First-principles data

HSE06 run on hexagonal GaN, V_{Ga}-Ge_{Ga}, overall spin moment 3 μB when the defect charge is +1, 2 μB when it is 0 (remark: the spin is unsure; from an extrapolated curve; such barriers missed their lab check, and real ones can be far lower) finished: classical capture barrier from the configuration-coordinate curves (hole capture at charge 0) = 0.08 eV
HSE06 ΔSCF on r2SCAN+rVV10 geometries run on Si0.5Ge0.5(100) with all dimers as OH–Si–Ge–H, alternating in orientation along the row, C atom (in C2H5Zn; bonded to 3 H and C) of reacted ZnEt2 (split into C2H5Zn (on Ge and O) and C2H5 (on Si)), areal coverage of 0.82 per square nanometer (remark: its lab check passed, but had no case like this; one random arrangement of the alloy; other products may be lower) finished: core-level C 1s binding energy (from the vacuum level of the adsorbate-free surface, calibrated to one measured line) = 289.60 eV